DFT results

Task: estimate the r²SCAN result for an In atom (neighbours O at 2.12, 2.13, 2.15, 2.15, 2.31 and 2.33 Å; nearest metal Ga at 3.11 Å; 4.89 Å from the defect) at an O vacancy (charge +1; the missing O was bonded to 1 In and 2 Ga; nearest metals Ga at 1.6 Å, In at 1.8 Å, Ga at 2.6 Å, Ga at 3.3 Å and In at 3.4 Å) in amorphous indium gallium oxide with an atomic In:Ga ratio of 1:2 (remark: not checked against measurements; a learned potential made the glass; this method's Ga and In couplings were 30 to 70% too small in two measured radicals; the isotropic part lacks core polarization; this form is never the stable one in HSE06).
Answer: isotropic ¹¹⁵In hyperfine coupling 41.7 MHz, principal ¹¹⁵In hyperfine value (smallest in size) 39.8 MHz, principal ¹¹⁵In hyperfine value (middle in size) 40.2 MHz and principal ¹¹⁵In hyperfine value (largest in size) 45.1 MHz

Task: estimate the HSE06 on r²SCAN geometries result for an In atom (neighbours O at 2.09, 2.14, 2.15, 2.18, 2.41 and 2.48 Å; nearest metal Ga at 3.06 Å; 5.03 Å from the defect) at an O vacancy holding one H (charge 0; as H on metal; the missing O was bonded to 1 In, 1 Ga and 1 Zn; nearest metals Ga at 1.9 Å, Zn at 2.0 Å, In at 2.1 Å, In at 3.2 Å and In at 3.2 Å) in a-In–Ga–Zn–O with cation ratio In:Ga:Zn = 2:3:1 (remark: not checked against measurements; a learned potential made the glass; it may ionize in a larger cell; this method's Ga and In couplings were 30 to 70% too small in two measured radicals; the isotropic part lacks core polarization; this form is never the stable one in HSE06).
Answer: isotropic ¹¹⁵In hyperfine coupling 53.6 MHz, principal ¹¹⁵In hyperfine value (smallest in size) 53.0 MHz, principal ¹¹⁵In hyperfine value (middle in size) 53.5 MHz and principal ¹¹⁵In hyperfine value (largest in size) 54.2 MHz